Nb4Ag3 (P6/mmm) by PBEsol -> softest optical mode frequency at q = 0 (negative if unstable) 85.59 cm⁻¹
ZrIn6 (Fm-3m, cubic) by PET-MAD-S 1.6 (machine-learned potential) -> softest optical mode frequency at q = 0 (negative if unstable) 21.37 cm⁻¹
Cs2LiNF6 (Fm-3m, cubic), at a pressure of 6 GPa by r2SCAN -> softest optical mode frequency at q = 0 (negative if unstable) -349.9 cm⁻¹
La2ZrSn2 (Immm) by SevenNet-l3i5 (machine-learned potential) -> softest optical mode frequency at q = 0 (negative if unstable) 44.34 cm⁻¹
MgScAg2 (P4/mmm, tetragonal) by PET-OMat-S (machine-learned potential) -> softest optical mode frequency at q = 0 (negative if unstable) 88.53 cm⁻¹
HfNF (R-3m, rhombohedral) by r²SCAN+D3(BJ) -> softest optical mode frequency at q = 0 (negative if unstable) 117.9 cm⁻¹, average high-frequency dielectric constant 5.085, n_avg (long-wavelength limit, mean over directions) 2.255, ne − no -0.284
AgYPo2 (R-3m) by PBEsol -> softest optical mode frequency at q = 0 (negative if unstable) 50.58 cm⁻¹
AgGaSTe (R3m) by rev-vdW-DF2 -> softest optical mode frequency at q = 0 (negative if unstable) -45.22 cm⁻¹
IrCu15 (P-6m2, hexagonal) by PBEsol -> softest optical mode frequency at q = 0 (negative if unstable) 73.30 cm⁻¹
Zn5Se4Te (R3m, rhombohedral) by Stillinger-Weber (force field) -> softest optical mode frequency at q = 0 (negative if unstable) 39.84 cm⁻¹
Ga4Al3As7 (P1, triclinic) by SevenNet-0+D3(BJ) (machine-learned potential) -> softest optical mode frequency at q = 0 (negative if unstable) 75.11 cm⁻¹
ScNi4Zn (F-43m, cubic) by PBEsol -> softest optical mode frequency at q = 0 (negative if unstable) 105.6 cm⁻¹